| Compound | Space group | Case | Theory | Remark | Result |
|---|---|---|---|---|---|
| β-Ga2O3 | C2/m | Sn on Ga's site next to a vacancy of Ga, charge -1, spin 1/2, on the Ga site with 4 O at a mean 1.84 Å and the Ga site with 4 O at a mean 1.84 Å, about Cs symmetry, nucleus: O with 3 Ga at 1.86 to 2.04 Å, 2.73 Å from the atom with the most spin, mean of 2 alike | HSE06 hybrid DFT | this charge is never the stable one | ¹⁷O HFC principal value A_ii (lowest in magnitude) 1.63 MHz; intermediate-magnitude principal value of the ¹⁷O hyperfine tensor 1.75 MHz; largest-magnitude principal value of the ¹⁷O hyperfine tensor -13.6 MHz; core contribution to the ¹⁷O Fermi contact term 4.01 MHz |
| amorphous ternary oxide containing gallium and zinc in a mole ratio of 1 to 1 | - | Ga atom (bonded to 4 O; 2.16 Å from the defect) at an O vacancy (charge +2; the missing O was bonded to 2 Ga and 1 Zn; nearest metals Zn at 1.6 Å, Ga at 2.2 Å, Ga at 2.6 Å, Zn at 3.2 Å and Ga at 3.3 Å) | LAK on r2SCAN geometries | such values missed their lab check; a learned potential made the glass; includes a lasting rearrangement of the glass | ⁷¹Ga NMR quadrupolar coupling parameter C_Q 21.1 MHz |
| adsorbed OH on Rh(111) bearing 1.3 preadsorbed 1,1,1,5,5,5-hexafluoroacetylacetonate (hfac) groups per nm² | - | 1.57 nm² cell, hfac: hexafluoroacetylacetonate | RPBE//rev-vdW-DF2 | the same calculation in rev-vdW-DF2 missed its lab check on clean surfaces | energy of formation from H2O(g) and H2(g) 0.42 eV |
| surface step RhCl(CO)2(ads) → RhCl(CO)(ads) + CO(ads) on Al/Rh-terminated RhAl(110) with a preadsorbed Cl coverage of 5.9 nm⁻² | - | 1.01 nm² cell | harmonic transition-state theory on RPBE//rev-vdW-DF2 | may be too fast, as any rise to the separated fragments isn't counted | log10(reaction probability per collision from the gas) at 300 °C, site blocking by the layer ignored -10.2 |
| polar orthorhombic (Pca21) HfO2 with Sn on 6.25% of the cation sites | - | (001) film at -2% biaxial strain, one quasi-random Hf30Sn2O64 cell, uniform polarization reversal through the tetragonal structure | HSE06 on r2SCAN+rVV10 geometries | not checked against measurements | polarization reversal barrier 79.3 meV per formula unit |
| parallel bilayer MgBr2/SnSe2 with MgBr2 uppermost, stacked AbC CaB | - | sites lettered from the bottom, anions in capitals, strained to a common lattice | HSE06-D3(BJ) on r2SCAN+rVV10 geometries | not checked against measurements; sensitive to the layer spacing, which this method didn't relax | E − E(AbC AbC) 88.11 meV per unit cell |
| surface reaction MoBr4(a) → MoBr3(a) + Br(a) on the Si termination of Mo3Si(110) in the presence of 8.9 preadsorbed Si atoms per nm² | - | 1.35 nm² cell | harmonic transition-state theory on r2SCAN+rVV10//rev-vdW-DF2 | the same calculation in rev-vdW-DF2 missed its lab check on clean surfaces' barriers; an adsorbed state may be short-lived; the saddle has no imaginary mode on a rigid slab; may be too fast, as any rise to the separated fragments isn't counted | log10(k_f/s⁻¹) at 200 °C 11.9; log10(k_f/s⁻¹) at 300 °C 12.0; log10(k_f/s⁻¹) at 400 °C 12.0 |
| As dangling bond (backed by two Ga and one Al) with added NH2 near the interface of Al2O3 on As-terminated GaAs(001) | - | 1.0 Å into the GaAs from interface 2, the lower As-terminated (001) face of GaAs against Al2O3 | r2SCAN meta-GGA | one site in one model; the site was built around H, so may be tight; a lower structure may be missing; the passivant also bonds to other atoms; not checked against measurements | E_b(NH2) relative to the isolated NH2 radical, E_b > 0 if bound, E_F = E_V of GaAs 2.15 eV; E_bind (gas-phase NH2 radical reference, >0 = bound), E_F at midgap of GaAs 2.57 eV; E_bind (> 0 for bound) with respect to free NH2•, E_F at CBM(GaAs) 2.87 eV |
| Ti on Si's site near the interface of SiO2 on Si(001) (model 3) | - | 1.6 Å into the amorphous SiO2 from interface 2, at a site bonded to 4 O | TASK | one site in one model; shallow levels aren't counted | charge state of lowest formation energy over the whole Si band gap 0.00 e |
| the reaction MoP(PF3)3* → Mo(PF3)3* + P* on Mo/N-terminated β-Mo2N(001) | - | - | optB88-vdW//rev-vdW-DF2 | this method puts whole depositions too far uphill | Δ_rE for separately adsorbed species 0.08 eV |
| ZB gallium monoarsenide | - | silicon–oxygen complex (SiGa–OAs), charge -1, spin 1/2, about Cs symmetry, nucleus: Si with 1 O at 1.60 Å and 3 As at 2.37 to 2.50 Å, part of the defect, 3.8 Å from the atom with the most spin | DD-PBE0 on HSE06 geometries | this charge is never the stable one; rough, as it's sensitive to the k-mesh; the isotropic part lacks core polarization | ²⁹Si isotropic hf coupling (A_xx + A_yy + A_zz)/3 0.23 MHz; b(²⁹Si) (A∥ = a + 2b) 0.14 MHz |
| carbon | Fd-3m, #227 | chromium at a substitutional site (CrC), charge +1, 1 unpaired electron, no free-carrier scattering, 1e20 defects/cm³ | r2SCAN + T-matrix and Boltzmann transport | this method missed its lab check on dopants that give free carriers; leaves out scattering by the defect's spin or reorientation; rough, as its electronic state depends on the k-points; sensitive to a small gap between the defect's levels | κ_lat at 300 K with boundary scattering (L = 20 nm) 59.9 W m-1 K-1; κ_lat at 300 K with boundary scattering (L = 100 nm) 151 W m-1 K-1; κ_lat at 300 K with boundary scattering (L = 1000 nm) 263 W m-1 K-1 |
| zircon-type hafnium(IV) silicate | - | lanthanum incorporated on the hafnium sublattice (LaHf), charge 0, spin 1/2, about C1 symmetry, nucleus: Si with 4 O at 1.59 to 1.65 Å, 1.65 Å from the atom with the most spin | DD-PBE0 on HSE06 geometries | the defect's images may have set the spin's place; the isotropic part lacks core polarization | ²⁹Si isotropic hf coupling (A_xx + A_yy + A_zz)/3 25.5 MHz; b(²⁹Si) (A∥ = a + 2b) -0.94 MHz |
| homogeneous gas-phase protolytic reaction between WO(CH3O)2F2 and CH3OH producing WO(CH3O)3F and HF | - | - | PBE0-D3(BJ)//ωB97X-D3(BJ) | the same calculation in ωB97M-V missed its lab check on transition metals' reaction enthalpies | heat of reaction ΔH at 298 K 17.6 kJ/mol |
| (0001)-oriented LaF3 surface | - | reaction La(CF3COO)3* → La vacancy + La(CF3COO)3(g) at a top La atom (originally bonded to 9 F), 1.33 nm² cell | rev-vdW-DF2//r2SCAN+rVV10 | not checked against measurements | E_des(etch product) 5.71 eV |
| amorphous In-Ga-Zn oxide (In:Ga:Zn = 3:1:2) | - | metal atom (of those within 4 Å) whose 1s level changes most at interstitial H (charge +1) | r2SCAN ΔSCF | not checked against measurements; a learned potential made the glass; without the cell's charged background, about 0.2 eV higher per unit of positive charge; some sites aren't minima in HSE06; some sites include a lasting rearrangement of the glass | avg. ΔBE(Ga 2p) (7 Ga sites, vs. mean Ga BE of the defect-free film) -0.01 eV; minimum Ga 2p core-level shift (CLS) across 7 Ga sites, referenced to the mean Ga binding energy in the defect-free film -0.48 eV; Ga 2p BE shift vs. the defect-free film's Ga mean (highest of 7 sites occupied by Ga) 0.56 eV; mean shift in Ga 2p core-electron binding energy (ΔCEBE) across the 4 sites whose first coordination shell is 4 O, measured from the Ga average in the defect-free film 0.01 eV; mean shift in Ga 2p core-electron binding energy (ΔCEBE) across the 3 sites whose first coordination shell is 5 O, measured from the Ga average in the defect-free film -0.04 eV; avg. ΔBE(In 3d) (11 In sites, vs. mean In BE of the defect-free film) 0.14 eV |
| interstitial H in amorphous In-Zn oxide (In:Zn = 1:5) | - | 150-atom sample no. 5 | HISS + transition-state theory with r2SCAN prefactors | a learned potential made the glass; the activation energy is too high, to judge by measurements | log10 of the defect diffusion coefficient in cm²/s for charge state +1 at 100 °C -17.6; log10 of the defect diffusion coefficient in cm²/s for charge state +1 at 200 °C -14.1 |
| reaction of H3O⁺(aq) with the Ga2O3 model cluster GaCl2(H2O)-OGa(OH)2(H2O) that hydrolyzes the Ga–O bond | - | 3 further explicit waters, etchant at 1 mol/L, hydrolysis | r2SCAN-D4/SMD//B3LYP-D4 | this method missed its lab check; includes the metal's uptake of water; the metal may hold too few waters; forms with a further bridge, which can be much lower, were left out | Gibbs free energy of the reactant complex relative to the separated reactants at 25 °C -20.5 kJ/mol; Gibbs free energy of activation for Ga–O bond cleavage at 25 °C relative to the separated reactants 2.0 kJ/mol; Gibbs energy ΔG of the post-reactive complex relative to the reactants at infinite separation (25 °C) -11.0 kJ/mol |
| Si0.5Ge0.5(100)-(2×1) slab whose dimer atoms each carry one H | - | C atom (in C2H2; bonded to H and C, and to Ge of the surface) of reacted C2H2 (inserted into a surface Ge-Si bond), coverage 0.82 per nm² | r2SCAN ΔSCF on r2SCAN+rVV10 geometries | not checked against measurements; one random arrangement of the alloy; other products may be lower | C 1s initial-state CLS relative to the C bonded to H and C in the free C2H2 molecule 0.60 eV |
| Pbca HfO2 with 12.5% La on the cation sublattice, charge-compensating vacancies on 3.12% of O sites and plane-by-plane dopant filling of adjacent cation planes perpendicular to the polar phase's c axis | - | stress-free, Hf28La4O62 cell | DFT (PBEsol) | not checked against measurements; the polar phase is strongly distorted | E − E_Pca2_1 -12.0 meV per formula unit |
| amorphous Ga-Zn oxide (Ga:Zn = 2:1) | - | Zn atom (bonded to 4 O; to 5 O without the defect; 2.41 Å from the defect) at an O vacancy (charge +2; the missing O was bonded to 2 Ga and 2 Zn; nearest metals Ga at 2.1 Å, Ga at 2.3 Å, Zn at 2.4 Å, Zn at 2.7 Å and Ga at 3.6 Å) | HSE06 on r2SCAN geometries | such values missed their lab check; a learned potential made the glass | nuclear quadrupole coupling constant C_Q of ⁶⁷Zn -24.6 MHz |
| 4H-SiC(000-1) slab whose top C atoms each carry one H, after adsorbing 12.2 H per nm² | - | removal of one surface atom as SiH3(g), 0.98 nm² cell | rev-vdW-DF2//r2SCAN+rVV10 | not checked against measurements; a rebuilt layer, which a real surface needn't reach; an upper bound; on the hexagonally stacked one of this polytype's two terraces | energy cost of removal at the easiest site found, with any ligands abstracted from the surface 3.39 eV |
| clean InAs(110) | - | recoil ejection of As from the surface, kick along the outward normal to the As atom, which has 3 As-In bonds to the surface and is outermost, 1.57 nm² cell at 0 K | r2SCAN molecular dynamics | not checked against measurements; from the kinematics of one elastic head-on hit from behind, so not a sputtering threshold | minimum He projectile energy E_min for the threshold recoil 33.8 eV; minimum Ne projectile energy E_min for the threshold recoil 9.73 eV; minimum Ar projectile energy E_min for the threshold recoil 7.17 eV; minimum Kr projectile energy E_min for the threshold recoil 6.53 eV; minimum Xe projectile energy E_min for the threshold recoil 7.03 eV; threshold electron energy for knock-on ejection 188 keV |
| an As dangling bond (backed by three Ga) near the interface of HfO2 on GaAs(110) | - | 1.2 Å into the GaAs from interface 2, the lower (110) face of GaAs against HfO2, total charge 0, reaction: among the atoms of As• + HCl, a step that breaks As-H, Hf-Cl and Hf-Cl and forms As-Cl, Hf-H and Hf-H | HISS | one path at one site in one model; a more direct path may be much lower; not checked against measurements | apparent reaction barrier measured from the isolated neutral dangling bond and gaseous HCl 2.18 eV |